Computed values

When Al2AsCa3Ge (space group Imm2) is calculated with PBEsol with the coupling to phonons, the γ is 18.69 mJ/(mol K²).
We ran PBEsol with the coupling to phonons on BaCd4Ge2 (space group Cmmm) and found that its γ is 6.62 mJ/(mol K²).
We ran PBEsol with the coupling to phonons on InSb2Te4 (space group R-3m) and found that its γ is 17.36 mJ/(mol K²).
When N5Sc4Ti (space group I4/mmm) is calculated with PBEsol with the coupling to phonons, the γ is 5.04 mJ/(mol K²).
When Ti2Mo2C3 (space group C2/m) is calculated with PBEsol with the coupling to phonons, the γ is 7.50 mJ/(mol K²).
When N5ScTi4 (space group C2/m) is calculated with PBEsol with the coupling to phonons, the γ is 12.85 mJ/(mol K²).
We ran PBEsol with the coupling to phonons on CuPd2Si4 (space group R-3m) and found that its γ is 10.35 mJ/(mol K²).
We ran PBEsol with the coupling to phonons on Mg2O3Sc (space group Immm) and found that its γ is 4.01 mJ/(mol K²).